* (10-10)-oriented hexagonal CdPbSSe surface (P63mc, hexagonal), 10.7 Å film: LDA (remark: doubtful: it includes the strain energy of another functional's geometry) surface energy σ 0.32 J m-2